Simulation summary

interstitial H atom near the interface of Al2O3 with Al0.25Ga0.75N(0001), 5.0 Å into the amorphous Al2O3 from interface 1, the Ga face, (0001), of Al0.25Ga0.75N against Al2O3, bonded to 1 O at charge +1, bonded to 2 Al at charge -1, Fermi level at the VBM of Al0.25Ga0.75N, against H2 molecules by HISS (remark: one site in one model; the H stays a proton, with its electrons on the stack's own atoms; not checked against measurements) → E_f (q = 0) 2.26 eV